GeHf5N8 (space group Pm)
functional: DFT (PBE)
remark: doubtful
mean electron effective mass: 0.45 m_e

GeSi5C6 (space group P31m), +0.5% biaxial strain in the (10-10) plane
functional: DFT (PBE)
mean electron effective mass: 0.37 m_e